Calculated properties

According to MACE-MPA-0+D3(BJ) (machine-learned potential), NaLiO (space group I4/mmm) has an atomic volume of 15 Å3/atom. At the SevenNet-0 (machine-learned potential) level, BaSr$_{2}$Ru$_{3}$O$_{9}$ (space group P4/mmm) shows an atomic volume of 13 Å3/atom. According to optB88-vdW, rock-salt MgS (+1.8% shear strain between [001] and [110]) has an orientationally averaged effective hole mass (harmonic average) of 0.538 m_0, a ΔE vs. the undeformed cell of 1.008 meV atom⁻¹ and a shear stress τ of 1.024 GPa. According to HSE06@PBE, Al$_{3}$P$_{2}$As (space group Cc) has a theoretical band gap E$_{g}$ of 2.2 eV.